Computed values

[r2SCAN meta-GGA] ZrCu4Al8 (Immm), neutral Va_Al center (site 3 of 4), 26-site supercell: average outward breathing displacement of the defect's nearest neighbours = -0.081 angstrom, maximum host-atom displacement = 0.394 angstrom